First-principles data

## rucklidgeite (PbBi2Te4) [R-3m], no spin
r2SCAN+rVV10 results
formation enthalpy: -0.33 eV atom⁻¹
measured: PbBi2Te4 (R-3m): formation enthalpy = -150 kJ/mol, or -0.222 eV/atom

## Pb27AuTi2O33 [P1]
r2SCAN+rVV10 results
formation enthalpy: -1.37 eV atom⁻¹